First-principles data

* Ga<sub>3</sub>Pd<sub>4</sub>Ca<sub>2</sub>Ge (P-4m2, no. 115): r²SCAN reflectance (450 nm) 58 %, reflectance (550 nm) 72 %, reflectance (633 nm) 76 %, reflectance (650 nm) 76 %